YRh₄Sn₃ in No. 166; DFT (r2SCAN); interband part of Im ε(ω) at a photon energy of 3 eV 11; interband part of Im ε(ω) at a photon energy of 5 eV 8.5
Nb₆Mo₅Zn in No. 71; DFT (r2SCAN); interband part of Im ε(ω) at a photon energy of 3 eV 21; interband part of Im ε(ω) at a photon energy of 5 eV 16